crystal	space group	theory	states at Fermi level with spin-orbit coupling [per eV per atom]
Pa5CN4	No. 71	DFT (r2SCAN)	0.57